r2SCAN+rVV10 predicts that an Al atom (in C2H6Al; bonded to 2 C, and to 2 O of the surface) of the adsorbed product of the step O-SiMe3* + AlMe3 → O-AlMe2* + SiMe4 (earlier: SiMe3(NMe2) binds at O-H and loses NMe2 as HNMe2) on (0001)-oriented α-Al2O3 with its surface hydroxylated to 15.3 bridging OH per nm² (coverage = 0.73/nm2) (remark: the product may have lower forms) has a shortest Al–C bond length of 1.99 Å, a longest Al-C bond distance of 2.01 Å, a distance from Al to the nearest surface O atom of 1.78 Å, a maximum bond length r_max(Al–O_surf) of 1.89 Å and a height relative to the topmost heavy atom of the surface before adsorption of 1.4 Å.
r2SCAN+rVV10 predicts that an Al atom (bonded to 2 C and Cl, and to O of the surface) of intact adsorbed AlMe2Cl on non-crystalline SiO2 carrying 4.1 OH per nm² of surface (coverage = 0.69/nm2) (remark: one small patch, and a learned potential made the glass; the surface is metastable, as it has a lower form) has a shortest Al–C bond length of 1.94 Å, a longest Al-C bond distance of 1.95 Å, an aluminum–chlorine bond length of 2.23 Å, an Al–O bond length to the surface of 1.93 Å and a height relative to the topmost heavy atom of the surface before adsorption of 1.7 Å.